Calculated properties

MgV4O10·4H2O(101) in P-1, top layer OH, then H, from the bulk band edges / r²SCAN+U / conduction band minimum below the vacuum level: 3.98 eV
MgIn2S4 in Fd-3m, interstitial In (In_i) / r²SCAN with HSE06 band edges (remark: further charges may be stable) / unpaired-spin count for q = +3: 0.00 / unpaired-spin count for q = +2: 1 / unpaired-spin count for q = +1: 0.00
GaN, Al–Mg defect pair (Al_Ga–Mg_Ga) / HSE06 hybrid DFT / E_bind ((Al_Ga-Mg_Ga)× formed from Al_Ga× + Mg_Ga×, isolated defects minus complex): 0.03 eV / E_bind ((Al_Ga-Mg_Ga)′ formed from Al_Ga× + Mg_Ga′, isolated defects minus complex): 0.03 eV
LaInTeO6 in P312, (10-10) surface, ending in La over 2 O, from the bulk band edges / r2SCAN meta-GGA / ionization energy: 5.33 eV